At the r2SCAN+D3(BJ) level, Sb4SSe3Te2 in R3m shows a reciprocal of the direction-averaged inverse hole effective mass of 0.528 mₑ.